Calculated properties

Ge(100)-(2×1) with one SH and one H on each dimer, all SH on the same side of the dimer row, recoil ejection of GeH from the surface, COM kick to GeH along the outward normal, 3 Ge-Ge bonds to slab, group's Ge at depth 2.34 Å from topmost atom, A_cell = 1.28 nm², T = 0 K | r2SCAN molecular dynamics (remark: not checked against measurements) | outward E_kin of GeH after escape (estimate for 7.901 eV recoil) 0.44 eV | outward E_kin of GeH after escape (estimate for 8.182 eV recoil) 1.00 eV